Simulation summary

We ran PBE on tetragonal Ba₂HfO₄ (I4/mmm) (at 12 GPa) and found that its calculated band gap E_g is 3.37 eV.
When B2 PtAl (-1.5% biaxial strain in the (001) plane) is calculated with PBE, the atomic volume is 14.7 Å³ per atom.
We ran rev-vdW-DF2 on GeSSe (P3m1) and found that its atomic volume is 21.7 Å³ per atom.
When monoclinic Hf₃CN₂ (C2/m) (-3% biaxial strain in the (001) plane, other dimensions held) is calculated with r²SCAN, the DOS within ~0.4 eV of E_F is 0.228 states/eV per atom, the elastic strain energy is 52.10 meV per atom and the average in-plane stress (tensile positive) is -25.30 GPa.